Computed values

1. cubic TiTa3Fe4Sb4 (P-43m): r²SCAN net magnetization 0.0 μ_B/atom
2. orthorhombic Zn2GaTaN4 (Pmn2_1): r²SCAN net magnetization 0.0 μ_B/atom
3. cubic TaRu2Be (Fm-3m): r²SCAN net magnetization 0.0 μ_B/atom
4. tetragonal Ta5Ga2N (I4/mmm): r²SCAN net magnetization 0.0 μ_B/atom
5. tetragonal Ru4Be3Si (P4/mmm): r²SCAN net magnetization 0.0 μ_B/atom
6. tetragonal PbMg2O4 (P4_122): r²SCAN net magnetization 0.0 μ_B/atom
7. tetragonal La5P4Br (I4/m): r2SCAN+rVV10 net magnetization 0.0 μ_B/atom
8. orthorhombic Zn3SiO4(O2) (C222_1): r²SCAN net magnetization 0.0 μ_B/atom
9. RbScSiO4 (I-4): r²SCAN net magnetization 0.0 μ_B/atom
10. trigonal Ti4GeC5 (P3m1): r²SCAN net magnetization 0.0 μ_B/atom
11. tetragonal TiV2C (P4/nmm): r²SCAN net magnetization 0.0 μ_B/atom
12. Er2Ta3Ir15 (P4/mmm): r²SCAN (remark: 4f moments left out) net magnetization 0.0 μ_B/atom